[r2SCAN-L] D019 Ir3W (space group P6_3/mmc): formation energy = -0.3 eV/atom